Calculated properties

Task: estimate the r²SCAN result for triclinic La11AgNb4O28 in P1, No. 1.
Answer: density ρ 6.24 g/cc, signed distance to the hull of all other phases (positive above) 27 meV per atom and cohesion energy 6.79 eV per atom

Q: What does r²SCAN+rVV10 give for hexagonal InNbO2 in P-6m2, No. 187?
A: The density ρ is 7.41 g/cc, the cohesion energy is 5.88 eV per atom and the DOS(E_F) is 0.227 per eV per atom.